First-principles data

| Formula | System | Theory | Remark | Thermodynamic charge transition level ε(-1/-2) referenced to the GaN valence band maximum [eV] |
|---|---|---|---|---|
| N_3≡Ge configuration, Ge substituting for the dangling-bond Ga, near the interface of SiO2 on the polar GaN faces | Ga-face GaN(0001)/SiO2, interface no. 1, 0.6 Å on the GaN side | HISS | one site in one model; one charge is only metastable; the carrier is trapped on other atoms nearby; the same calculation in HSE06 missed its lab check | 4.70 |